Formula & Symmetry & System & Theory & Remark & CBM effective mass [m_e] \\
\hline
BiAs$_7$S$_{12}$ & Pm, #6 & with the lattice vectors of BiAs$_7$Se$_{12}$ & r2SCAN+D3(BJ) & - & 0.39 \\
RbBeAs & P63/mmc & - & mBEEF & - & 0.40 \\
Cs$_3$AuGe$_4$ & Pmmn, #59 & -1.5% uniaxial deformation along [010], cell otherwise fixed & DFT-PBEsol & - & 0.93 \\
Rb3VCO8 & Cm & - & DFT-r2SCAN & - & 6.21 \\
BaPdS$_2$ & Cmcm, #63 & (001) biaxial strain, ε = -2% & optB88-vdW & - & 0.53 \\
BaMn$_2$O$_8$ & P-3m1, #164 & - & r2SCAN+D3(BJ) & - & 1.66 \\
Hf$_3$ZrO$_8$ & P-4m2, #115 & (001) biaxial strain, ε = -2% & DFT-PBEsol & - & 1.00 \\
CaAl2S4 & I422 & -0.8% uniaxial strain along [100] & DFT-PBEsol & - & 0.47 \\
CdHgS$_2$ & Pna2$_1$, #33 & (001) biaxial strain, ε = +0.75% & r2SCAN+SOC & - & 0.09 \\
LiCuAl$_2$Se$_2$S$_2$ & C2, #5 & - & DFT-HSE06 & - & 0.30 \\
Cs$_2$KGaF$_6$ & Fm-3m, #225 & uniaxially strained by +3% along [001] & DFT-r2SCAN & - & 0.48 \\
C$_8$H$_{16}$N$_2$O$_8$S$_2$ & P-1, #2 & - & rVV10 & doubtful: the cell isn't fully relaxed & 3.61 \\
NaLiRaSnS$_4$ & I-4, #82 & - & TASK & - & 0.91 \\
KBiSSe & Cm, #8 & - & DFT-PBEsol & - & 0.20 \\
Ba2Pb4TiO8 & I4/mmm & - & DFT-PBEsol & - & 0.38 \\
Li$_3$SbS$_3$ (lithium thioantimonate(III)) & R-3, #148 & (0001) biaxial strain, ε = +1% & DFT (LDA) & doubtful & 1.27 \\